crystal  symmetry  system  method  remark  result
Cl2 I1 Na3  P-3m1, No. 164  point defect H_i⁰, +2.4% biaxial epitaxial strain on (0001) (ordered-phase indexing), 24-atom simulation cell  DFT (PBE)  doubtful  highest spin moment of any atom 0.496 μB
HfTi2  C2/m  (100) surface, 7.3 Å film  BLYP  -  work function φ 3.51 eV